crystal & symmetry & system & theory & computed VBM–CBM gap [eV] & experiment \\
\hline
Sn$_2$AgCsO$_3$ & C2 & - & DFT-HSE06 & 1.87 & - \\
RbCl3 & R-3m & on the lattice of KCl3 & DFT-r2SCAN & 2.88 & - \\
yttrium monoaluminate & Imma & - & DD-r2SCANH & 7.21 & - \\
AgPtNb$_6$ & Pm$\bar{3}$ & - & r2SCAN+rVV10 & 0.00 & - \\
wurtzite CdSe & P63mc & +1.5% uniaxial strain along [11-20], other dimensions held & DFT-PBEsol & 0.49 & unstrained CdSe (hexagonal, P63mc): band gap 1.75 eV \\
InIr$_2$Y$_2$ & Immm & +3% (100) biaxial strain, out-of-plane dimension fixed & DFT-HSE06 & 0.00 & - \\
Au$_2$LaSrP$_2$ & P$\bar{3}$m1 & -2.4% uniaxial deformation along [11$\bar{2}$0] & DFT-HSE06 & 0.00 & - \\
NiAgP & P$\bar{6}$m2 & - & DFT-HSE06 & 0.00 & - \\
NiPtAuTa & I$\bar{4}$m2 & in the TaIrPtNi lattice & DFT-HSE06 & 0.00 & - \\
GaIn$_3$Sc$_4$Sr$_4$ & I4mm & [110] axis strained by +2%, remaining dimensions unchanged & optPBE-vdW & 0.00 & - \\
ordered Ga$_{0.25}$Al$_{0.75}$As & R3m & - & DFT-HSE06 & 2.07 & Ga0.25Al0.75As (alloy, F-43m): band gap 2.0 eV (300 K, indirect, Schottky barrier photoresponse) \\
MgHg3SeTe3 & R3m & +0.8% biaxial strain in the (0001) plane & DFT-HSE06 & 0.22 & - \\
SnCoLa$_3$ & Pm$\bar{3}$m & (111)-plane biaxial strain: -0.8% & DFT-PBEsol & 0.00 & - \\
magnesium aluminum oxide & Imma & in the MgGa$_2$O$_4$ lattice & DFT-r2SCAN & 4.87 & - \\
YRuPdSi2 & I-4m2 & - & r2SCAN+SOC & 0.00 & - \\
LaAgZnGa2 & I-4m2 & - & DFT-HSE06 & 0.00 & - \\
PtLaAs & P$\bar{6}$m2 & - & DFT-HSE06 & 0.00 & - \\
InGa$_3$P$_2$Bi$_2$ & Amm2 & - & TPSS & 0.00 & - \\
strontium tin oxide & Imma & - & LC-ωPBE & 9.02 & SrSnO3 (perovskite, Pnma): optical gap 4.06 eV \\
Ni4HgSb & C2/m & - & DFT-HSE06 & 0.00 & - \\
MgSc3O & Pm-3m & - & DFT-HSE06 & 0.00 & - \\
PNO$_2$H$_6$ & C2/m & - & DFT (LDA) & 0.00 & - \\
Ruddlesden-Popper Ba2SnO4 & I4/mmm & -0.5% uniaxial strain along [001] & TPSS & 3.05 & - \\
Ge$_7$C & Amm2 & +1.6% (001) biaxial strain, out-of-plane dimension fixed & SOGGA & 0.00 & - \\
Ga2Al3O8 & C2/m & +2% biaxial strain in the (010) plane, other dimensions held & TASK & 0.00 & - \\
Al$_2$Ir$_3$Ta & P4/mmm & - & SOGGA & 0.00 & - \\
ZrHfN$_2$O & I4mm & +1% uniaxial deformation along [110] & DFT (LDA) & 1.54 & - \\
Ca$_6$La$_3$SrK$_2$ & I4mm & - & DFT-HSE06 & 0.00 & - \\
wolframite-type magnesium tungsten oxide & - & (001)-plane biaxial strain: -1% & optB88-vdW & 3.51 & unstrained MgWO4 (wolframite, P2/c): band gap 4.06 eV (direct, optical absorption) \\
SnMg$_2$Ge$_2$O$_8$ & C2/m & - & DFT-PBEsol & 2.72 & - \\
SnPbS2 & P-3m1 & - & DFT-PBEsol & 0.00 & SnPbS2 (Pnma): optical gap 1.05 eV \\
hafnium indium carbide & R$\bar{3}$m & - & TM & 0.00 & Hf2InC (211 MAX phase, P63/mmc): band gap 0 eV (a metal, no gap) \\